Computed values

- ordered In$_{0.4}$Al$_{0.6}$P$_{0.8}$Sb$_{0.2}$ (Imm2, #44): MS1 calculated band gap 1.47 eV
- C$_{7}$F$_{5}$N (Pc, #7): HSE06+D3 mean distance from the F site to its first shell of neighbours 1.316 Å
- In$_{3}$Y$_{4}$Fe$_{2}$ (P2/m, #10): r2SCAN meta-GGA formation energy -0.37 eV/atom
- CrPtPd$_{6}$ (P4/mmm, #123): DFT (PBEsol) volume 14.4 Å³/atom
- CrRu2 (C2/m), -1.2% biaxial strain in the (001) plane: r2SCAN meta-GGA density of states within about 0.2 eV of the Fermi level 0.972 states/eV per atom, energy relative to the unstrained cell 7.067 meV/atom, mean in-plane stress, positive in tension -7.265 GPa
- BaPdO$_{3}$ (P6$_{3}$mc, #186): DFT (PBEsol) (remark: doubtful) hole mass (harmonic mean over directions) 3.161 m_e
- Ni$_{2}$GeS$_{4}$ (Fd$\bar{3}$m, #227), biaxially strained by -1.5% in the (001) plane: r2SCAN+SOC volume 16.6 Å³/atom
- SnPt$_{2}$S$_{3}$Se$_{3}$ (P3m1, #156), under biaxial strain of -2.4% in the (0001) plane, other dimensions fixed: DD-RSH-CAM+SOC calculated smallest direct gap 1.514 eV
- Na$_{2}$MgH$_{4}$ (I4/mmm, #139): AM05 shear modulus (Hill average) 23.61 GPa, Young's modulus (Hill average) 56.30 GPa, elastic constant C11 61.35 GPa, elastic constant C12 11.50 GPa, elastic constant C13 17.67 GPa
- Rb$_{8}$AgAuBr$_{6}$ (Immm, #71), with the lattice vectors of Cs$_{8}$AgAuBr$_{6}$: SG4 calculated smallest direct gap 2.251 eV
- ordered Zr$_{0.5}$Ti$_{0.5}$TaN$_{2}$ (Pmm2, #25): r2SCAN meta-GGA density of states within about 0.2 eV of the Fermi level 0.342 states/eV per atom
- beta-plumbous oxide (Pbcm, #57): optB88-vdW calculated band gap 1.85 eV; vs measured: band gap 2.8 eV (massicot (β), approximate value)